Computed values

With HSE06, we obtain for NaAlSiSe4 (I-4, No. 82) a mass per unit volume of 3.395 g/cm³, a mean distance to the closest neighbouring atom of 2.380 angstrom, a unit-cell parameter a of 6.457 angstrom, a unit-cell parameter c of 9.243 angstrom and a ⟨d_NN⟩ (Se site, 2-fold coordination) of 2.338 angstrom.
With r2SCAN+rVV10, we obtain for Nb2ReSe4Te2 (P3m1, No. 156) a mass per unit volume of 7.271 g/cm³, a mean distance to the closest neighbouring atom of 2.633 angstrom, a unit-cell parameter a of 3.516 angstrom, a unit-cell parameter c of 20.12 angstrom and a ⟨d_NN⟩ (Re site, 6-fold coordination) of 2.678 angstrom.
Calculations on Ag4IrNiAl6 (P4mm, No. 99) with r2SCAN yield a mass per unit volume of 7.727 g/cm³, a mean distance to the closest neighbouring atom of 2.681 angstrom, a unit-cell parameter a of 2.882 angstrom, a unit-cell parameter c of 21.84 angstrom and an average Ag-site bond length (first coordination sphere) of 2.914 angstrom.
Calculations on TiRh7 (Fm-3m, No. 225) ((110)-plane biaxial strain: +2%) with r2SCAN yield a mass per unit volume of 11.22 g/cm³, a mean distance to the closest neighbouring atom of 2.664 angstrom, a minimum first-shell distance around Ti of 2.664 angstrom, a largest Ti–ligand distance in the first coordination shell of 2.747 angstrom and an ε_zz (z normal to the (110) plane) of -1.081 %.
With r2SCAN, we obtain for HgS (R3m) a mass per unit volume of 7.413 g/cm³, a mean distance to the closest neighbouring atom of 2.566 angstrom, a unit-cell parameter a of 4.194 angstrom, a unit-cell parameter c of 30.79 angstrom and a ⟨d_NN⟩ (Hg site, 4-fold coordination) of 2.567 angstrom. When HgS (phase not stated) is measured, the density is 7.73 g/cm³.
With PBEsol, we obtain for AlPS2Se2 (P1, No. 1) a mass per unit volume of 3.261 g/cm³, a mean distance to the closest neighbouring atom of 2.151 angstrom, a unit-cell parameter a of 5.670 angstrom, a lattice parameter b of 5.679 angstrom, a unit-cell parameter c of 5.881 angstrom and a ⟨d_NN⟩ (Al site, 4-fold coordination) of 2.346 angstrom.
Calculations on Ba3GeTe4 (P4/mmm, No. 123) with HSE06 yield a mass per unit volume of 5.161 g/cm³, a mean distance to the closest neighbouring atom of 3.280 angstrom, a unit-cell parameter a of 4.845 angstrom, a unit-cell parameter c of 13.64 angstrom and a ⟨d_NN⟩ (Te site, 6-fold coordination) of 3.422 angstrom.
With r2SCAN, we obtain for MgZn3STe3 (R3m, No. 160) a mass per unit volume of 4.812 g/cm³, a mean distance to the closest neighbouring atom of 2.550 angstrom, a unit-cell parameter a of 4.253 angstrom, a unit-cell parameter c of 41.99 angstrom and a ⟨d_NN⟩ (Zn site, 4-fold coordination) of 2.579 angstrom.
Calculations on CrTi2HfC2N2 (Cm, No. 8) (ordered Cm structure with 54% unlike-atom pairs) with r2SCAN yield a mass per unit volume of 7.664 g/cm³, a mean distance to the closest neighbouring atom of 2.112 angstrom, a unit-cell parameter a of 10.11 angstrom, a lattice parameter b of 3.089 angstrom, a unit-cell parameter c of 10.66 angstrom and a β angle of the conventional unit cell of 100.1 °.
With r2SCAN, we obtain for Cr4SiN3 (P63/mmc, No. 194) (remark: not the ground state) a mass per unit volume of 5.766 g/cm³, a mean distance to the closest neighbouring atom of 2.100 angstrom, a unit-cell parameter a of 2.900 angstrom, a unit-cell parameter c of 21.99 angstrom and a ⟨d_NN⟩ (Si site, 12-fold coordination) of 2.716 angstrom.
With r2SCAN, we obtain for Cs2Sn2STe2 (C2/m, No. 12) a mass per unit volume of 4.493 g/cm³, a mean distance to the closest neighbouring atom of 2.978 angstrom, a unit-cell parameter a of 14.14 angstrom, a lattice parameter b of 6.107 angstrom, a unit-cell parameter c of 8.247 angstrom and a β angle of the conventional unit cell of 124.9 °.
Calculations on BaLuCuS2Te (Cmcm, No. 63) with PBEsol yield a mass per unit volume of 6.139 g/cm³, a mean distance to the closest neighbouring atom of 2.555 angstrom, a unit-cell parameter a of 4.008 angstrom, a lattice parameter b of 14.34 angstrom, a unit-cell parameter c of 10.69 angstrom and a ⟨d_NN⟩ (Lu site, 10-fold coordination) of 3.019 angstrom.